Task: estimate the r2SCAN result for BaCrF<sub>6</sub> in R-3m (ε<sub>biax</sub> = +1% in the (0001) plane, all other strains zero).
Answer: net magnetic moment μ 0.25 μ_B/atom